First-principles data

PtCrTaO6 (P42nm) | r2SCAN+U | first-neighbor distance r(Ta–O) 1.96 Å | first-neighbor distance r(Cr–O) 1.97 Å | first-neighbor distance r(Pt–O) 1.99 Å
BaCu3Ti4O12 (Im-3) | r²SCAN | first-neighbor distance r(Cu–O) 1.98 Å | first-neighbor distance r(Ti–O) 1.99 Å | first-neighbor distance r(Ba–O) 2.69 Å
brannerite-type MgV2O6 (C2/m) | r2SCAN+rVV10 shifted to the HSE06 gap | threshold energy for direct absorption of 1 per micrometer 4.44 eV | calculated optical absorption onset relative to Eg 0.26 eV | threshold energy for direct absorption of 10 per micrometer 4.45 eV | absorption coefficient at 589 nm from direct transitions 0.00 per μm | ideal solar cell efficiency for a 0.5 μm thick absorber with direct absorption only 0.0 %
EuSc(BO3)2 (R-3) | r²SCAN | electron density-of-states effective mass 6.1 m_e | effective density of states at the conduction band edge at 300 K 3.8e+20 cm⁻³ | energy distance to the next-lowest conduction band with the same spin orientation 4.37 eV | energy of the opposite-spin conduction band minimum above the CBM 3.89 eV | hole effective mass 2.5 m_e | density of states effective mass of holes 1.9 m_e
MnTiVSe2S2 (Cm) | HSE | calculated Eg (direct) 1.06 eV
Pt6Cu5Sn (Immm) | r²SCAN | Vzz(Sn) -6.53 ×10²¹ V/m² | Sn-site field-gradient asymmetry parameter 0.54
Li2GeSe3 (Cc) | r2SCAN shifted to the HSE06 gap | refractive index at 589 nm for light polarized at 6° to a 2.46 | refractive index along the b axis at 589 nm 2.54 | refractive index at 589 nm for light polarized nearly perpendicular to the ab plane 2.66
VMoZn4 (F-43m) | r²SCAN | net spin moment 0.00 μB per atom